Calculated properties

According to r2SCAN meta-GGA, La3Zn9Ga2 [Immm, no. 71] has a plasma frequency of 3.39 eV, a rms Fermi velocity of 3.94 ×10⁵ m/s, a resistivity times mean free path of 18.5 ×10⁻¹⁶ Ω m², a lowest plasma frequency of 2.81 eV, a highest plasma frequency of 3.80 eV and a resistivity times mean free path along best axis of 14.7 ×10⁻¹⁶ Ω m².
According to r2SCAN meta-GGA, La2RhAgGa [P21/m, no. 11] has a reflectance (450 nm) of 49 %, a reflectance (550 nm) of 54 %, a reflectance (633 nm) of 54 % and a reflectance (650 nm) of 55 %.
At the r²SCAN+rVV10 level, La6SiSe3S2 [C2/m] shows a nearest neighbours (La–S) of 2.94 Å, a nearest neighbours (La–Si) of 2.96 Å and a nearest neighbours (La–Se) of 3.07 Å.
According to r2SCAN meta-GGA, Sr2Pt3GaSi4 [P-4m2, no. 115] has a permittivity at 633 nm (ε1) of -6.3 and a permittivity at 633 nm (ε2) of 12.
At the r²SCAN+rVV10 level, PbYbBr4 [P2/m, no. 10] shows a formation energy of -1.60 eV per atom.
At the r2SCAN meta-GGA level, Sc4AsTe3 [I4/mmm, no. 139] shows a shear modulus of 38.5 GPa, a Young's modulus of 97.3 GPa, a Poisson ratio of 0.26, a density of 5.42 g/cm³, a hydrostatic bulk modulus of 68.1 GPa and a universal anisotropy index of 1.1.
At the r2SCAN meta-GGA level, Ti2PdPt3 [Cmmm, no. 65] shows a net magnetic moment of 0.21 μB per atom.
According to r2SCAN meta-GGA, LiCa2IO6 [R-3, no. 148] has a mean electron effective mass of 0.95 electron masses.
According to r²SCAN+rVV10, C8H20BNaO4 [P21212] has a hole mass (along a) of 12 m_e and a hole mass (along c) of 37 m_e.
According to r2SCAN meta-GGA, 189Os Mössbauer spectroscopy of Ba3NiOs2O9 [P-3m1, no. 164] has an isomer shift against a source of ¹⁸⁹Ir (Os) of 0.19 mm/s.
According to r²SCAN+rVV10, AgCuSn2Te4 [Fmm2, no. 42] has an electrons per atom (filled shells, Ag 4d) of 9.9, a band centre from the Fermi level (filled shells, Ag 4d) of -4.13 eV, an electrons per atom (filled shells, Cu 3d) of 9.8, a band centre from the Fermi level (filled shells, Cu 3d) of -2.31 eV, an electrons per atom (filled shells, Sn 5s) of 1.6 and a band centre from the Fermi level (filled shells, Sn 5s) of -7.25 eV.
At the r²SCAN+rVV10 level, RbSrHgCl5 [C2/c] shows an electrons per atom (filled shells, Rb 4p) of 6.0, a band centre from the valence band top (filled shells, Rb 4p) of -8.35 eV, an electrons per atom (filled shells, Hg 5d) of 10, a band centre from the valence band top (filled shells, Hg 5d) of -4.90 eV, an electrons per atom (filled shells, Cl 3p) of 5.7 and a band centre from the valence band top (filled shells, Cl 3p) of -0.96 eV.
According to r²SCAN+rVV10, C14H7N3O6 [P2/c] has an electrons per atom (filled shells, N 2p) of 2.4 and a band centre from the valence band top (filled shells, N 2p) of -6.60 eV.
At the r²SCAN shifted to the HSE06 gap level, strontium metaphosphate [P21/c, no. 14] shows a refractive index at long wavelengths of 1.57, an electronic permittivity of 2.47, a refractive index at 589 nm of 1.58, a birefringence at long wavelengths of 0.033, a birefringence at 589 nm of 0.034 and a Abbe number of 82. As measured, SrP2O6 (amorphous) has a refractive index of 1.5614 (at 546 nm, metaphosphate glass).
According to r²SCAN+rVV10, C5H5AgN2O2 [P21/c] has an electron mass within layers of 3.0 m_e, an electron density of states mass of 3.6 m_e, an effective density of conduction states at 300 K of 1.7e+20 per cm³, a distance to the next conduction band of 0.00 eV, a hole mass of 3.7 m_e and a hole mass within layers of 2.5 m_e.
According to r²SCAN+rVV10, ordered Ba0.2Sr0.8S [Immm, no. 71] has a bulk modulus of 52 GPa.